Computed values

* FeMn2CSi (P4/mmm): TPSS total magnetic moment per atom 0.46 μ_B/atom
* VSiC2 (P63mc), on the lattice of ZrSiC2: DFT-r2SCAN total magnetic moment per atom 0.25 μ_B/atom
* MnRu2Ca3O9 (P1): DFT-r2SCAN total magnetic moment per atom 0.67 μ_B/atom
* Ga3Ti2Hf3 (P63/mcm), (0001) in-plane biaxial strain of -1.6%: DFT-r2SCAN total magnetic moment per atom 0.21 μ_B/atom